Computed values

Within PET-MAD-S 1.6 (machine-learned potential), ordered Ga₀.₅Al₁.₅BN₃ [P3m1] (under an applied pressure of 4 GPa) is found to have an average volume per atom of 9.0 Å^3/atom.